{"formula": "α-cristobalite SiO2(101) with 4.9 single silanols per nm²", "case": "band of the bend of CH bonded to two C and Hf (mixed with the C-C stretch of CH bonded to two C and Hf; the highest in wavenumber of 6 such; 4 modes per cell) at the reacting site before the step O-Hf(C5H5)2Cl* + H2O → O-Hf(C5H5)2(OH)* + HCl (earlier: HfCp2Cl2 binds at O-H and loses Cl as HCl), 1.6 nm² cell", "xc": "r2SCAN+rVV10", "share of the named motion in the band [%]": 54}